Sn(BF4)2 (tin(II) tetrafluoroborate) (Fm-3m)
functional: HSE06+D3
calculated E_gap: 7.42 eV